First-principles data

* diindium pentatelluride(I): MVS calculated width of the largest electronic gap close to E<sub>F</sub> 1.552 eV, calculated energy gap between occupied and unoccupied states 1.552 eV
* LiLa2FeO6 (R-3): HSE12 (remark: not the ground state) calculated width of the largest electronic gap close to E<sub>F</sub> 2.947 eV, calculated energy gap between occupied and unoccupied states 2.947 eV, largest on-site spin moment 2.816 μB
* Ir<sub>3</sub>Ge (I4/mcm), (101) slab, t<sub>film</sub> = 6.6 Å: r²SCAN+SOC mean density of states in a window of roughly ±0.2 eV centred on E<sub>F</sub> 0.822 states/eV per atom
* Y<sub>2</sub>ZrP<sub>3</sub> (I4/mmm), (100) slab, t<sub>film</sub> = 5.8 Å: HSEsol+SOC mean density of states in a window of roughly ±0.2 eV centred on E<sub>F</sub> 0.367 states/eV per atom
* WAl (P4/nmm), (110) slab, t<sub>film</sub> = 11.5 Å: r2SCAN mean density of states in a window of roughly ±0.2 eV centred on E<sub>F</sub> 0.437 states/eV per atom
* Fe<sub>7</sub>GaAl<sub>4</sub> (P-3m1), (10-10) slab, t<sub>film</sub> = 7.0 Å: r2SCAN (remark: doubtful: the cells may differ in a second way, such as a distortion that only some of them made, so their differences needn't come from the stated change) magnetization M 1.39 μB per atom
* Na<sub>2</sub>Fe<sub>2</sub>OSe<sub>2</sub> (I4/mmm): HSE06 (remark: doubtful) calculated energy band gap 1.32 eV
* Cs2VF2Br4 (I4/mmm): HSE06 magnetization M 0.11 μB per atom
* Nb<sub>3</sub>Si<sub>2</sub> (P4/mbm), point defect Pb<sub>Nb</sub> (6-fold site), 1 out of 18: PBEsol substitution energy 4.40 eV
* Hf<sub>2</sub>Al<sub>2</sub>Si<sub>2</sub>C<sub>5</sub> (R3m), point defect Si<sub>Al</sub><sup>0</sup> (3-fold site), relative to the pure elements, supercell of 44 atoms: OFR2 (remark: doubtful: it includes the strain energy of another functional's geometry) defect formation enthalpy ΔH<sub>f</sub> 1.58 eV
* TaMoSe<sub>3</sub>Te (Cm), two-dimensional (2D) nanosheet, 2L: r²SCAN+D3(BJ) mean nearest-neighbour distance 2.579 angstrom, thickness between the outermost atoms 10.55 angstrom, mean interlayer spacing ⟨d⟩ 6.706 angstrom
* TlCdSbCl<sub>6</sub> (P312): HSE06 calculated minimum direct band gap 3.980 eV
* K<sub>2</sub>TlVSe<sub>4</sub> (I-42m): r2SCAN cell volume per atom 30.6 A^3/atom
* CoPt2 (Cmcm), (001) surface, 5.7 Å film: PBEsol work function φ 5.42 eV
* Sc3Pt2Sn3 (P-62m), (10-10) surface, 6.4 Å film: WC (remark: doubtful: it includes the strain energy of another functional's geometry) surface energy per unit area 1.57 J m-2
* MgAl<sub>2</sub>O<sub>4</sub> (magnesium aluminate) (Cmcm): HSE06 calculated width of the largest electronic gap close to E<sub>F</sub> 7.127 eV, calculated energy gap between occupied and unoccupied states 7.127 eV